compound & space group & method & result \\
\hline
Ag2F3 & C2/c & DFT (r2SCAN) & average net Bader charge per Ag atom 1.02 e; average net Bader charge per F atom -0.68 e \\
Y2ZnGa3 & Pmm2 & DFT (r2SCAN) & average net Bader charge per Y atom 1.61 e; average net Bader charge per Zn atom -0.65 e; average net Bader charge per Ga atom -0.86 e \\
BaMgGaGe2 & I-4m2 & DFT (r2SCAN) & average net Bader charge per Ba atom 1.24 e; average net Bader charge per Mg atom 1.54 e; average net Bader charge per Ga atom -0.19 e; average net Bader charge per Ge atom -1.29 e \\
Sr2PdAu2 & C2/m & DFT (r2SCAN) & average net Bader charge per Sr atom 1.41 e; average net Bader charge per Pd atom -0.76 e; average net Bader charge per Au atom -1.03 e \\
SrCa2Sc6O12 & P-3 & DFT (r2SCAN) & average net Bader charge per Sr atom 1.60 e; average net Bader charge per Ca atom 1.55 e; average net Bader charge per Sc atom 2.08 e; average net Bader charge per O atom -1.43 e \\
Pb2Se5 & P1 & r2SCAN+rVV10 & average net Bader charge per Pb atom 0.98 e; average net Bader charge per Se atom -0.39 e \\
V3Fe2Pt3 & Immm & DFT (r2SCAN) & average net Bader charge per V atom 1.10 e; average net Bader charge per Fe atom 0.19 e; average net Bader charge per Pt atom -1.23 e \\
Mn3IrSi & P2_13 & DFT (r2SCAN) & average net Bader charge per Mn atom 0.56 e; average net Bader charge per Ir atom -2.07 e; average net Bader charge per Si atom 0.39 e \\
Ba8PdSn2 & C2/m & DFT (r2SCAN) & average net Bader charge per Ba atom 0.82 e; average net Bader charge per Pd atom -2.19 e; average net Bader charge per Sn atom -2.20 e \\
CaNiZn11 & C2/m & DFT (r2SCAN) & average net Bader charge per Ca atom 1.35 e; average net Bader charge per Ni atom -0.44 e; average net Bader charge per Zn atom -0.08 e \\
SrPdPtSn2 & I-4m2 & DFT (r2SCAN) & average net Bader charge per Sr atom 1.46 e; average net Bader charge per Pd atom -0.70 e; average net Bader charge per Pt atom -1.16 e; average net Bader charge per Sn atom 0.21 e \\
Cu4(NH3)(CN2)2 & P63mc & DFT (r2SCAN) & average net Bader charge per Cu atom 0.57 e; average net Bader charge per C atom 1.73 e; average net Bader charge per N atom -1.41 e; average net Bader charge per H atom 0.43 e \\